Cd2ZnSe2S [Cmc2_1, #36], missing Zn atom
functional: r²SCAN+rVV10 with HSE06 band edges
remark: further charges may be stable
number of singly occupied orbitals in the +2 charge state: 0.00
number of singly occupied orbitals in the 0 charge state: 0.00
number of singly occupied orbitals in the -1 charge state: 1
number of singly occupied orbitals in the -2 charge state: 0.00

ZnTaO3F [P-1, #2], S substituting for F
functional: r²SCAN with HSE06 band edges
remark: further charges may be stable
number of singly occupied orbitals in the +3 charge state: 0.00
number of singly occupied orbitals in the 0 charge state: 1
number of singly occupied orbitals in the -1 charge state: 0.00

Sc6WO12 [R-3, #148], missing O atom, crystallographic site 18f, atomic coordinates (0.02, 0.22, 0.39)
functional: r²SCAN with HSE06 band edges
remark: further charges may be stable
number of singly occupied orbitals in the +2 charge state: 0.00
number of singly occupied orbitals in the +1 charge state: 1

K2LiInAs2 [Cmce, #64], antisite Li on the In sublattice
functional: r²SCAN+rVV10 with HSE06 band edges
remark: further charges may be stable
number of singly occupied orbitals in the -1 charge state: 1
number of singly occupied orbitals in the -2 charge state: 0.00